Calculated properties

compound & symmetry & system & functional & density of electronic states g(E) within roughly 0.4 eV on either side of the Fermi level [states/eV per atom] \\
\hline
AuIr₃Ca₂Ge₄ & P4̄m2 & neutral Xe interstitial (Xeᵢ), 30-atom supercell & HSE06 hybrid DFT & 0.333 \\
HfAgZn14 & Amm2 & neutral Zn vacancy (next to 1 Ag, 1 Hf and 12 Zn), 32-atom cell & r2SCAN+D3(BJ)-ATM+SOC & 0.299 \\
Ba9SrCa2 & P4/mmm & neutral Ba vacancy (next to 4 Ba and 4 Ca), 24-atom cell & DFT (PBEsol) & 1.500 \\
Sc₂SeS (112̄0) surface & P6₃/mmc & film thickness 3.7 Å & r2SCAN meta-GGA & 0.640 \\
Ge₇C & R3m & (111) biaxial strain, ε∥ = -1.6% & DFT-LDA & 0.102 \\
WSi₇C₈ & Pm & N-for-C substitution (N_{C}) (site 2 of 8), 1 out of 16 & OFR2 & 0.170 \\
ZnMg₃Ca₂ & R3̄m & neutral Mg vacancy (V_{Mg}), 24-atom supercell & BEEF-vdW & 0.678 \\
ScZr3Sn2 & P-4m2 & - & DFT-LDA & 0.914 \\
Al₅RuW₂ & P4/mmm & Sn-for-Al substitution (Sn_{Al}) (next to 8 Al and 4 W), 1 out of 20 & MS1 & 0.596 \\
Ba3SrPt & R-3m & La substituting for Sr, 1 in 7 & r2SCAN meta-GGA & 0.790 \\
Ti2Pd9Ge & P4/mmm & neutral Ge-on-Ti antisite, 48-atom cell & BEEF-vdW & 0.405 \\
Hf6PtIn2 & P-62m & - & optB88-vdW & 0.981 \\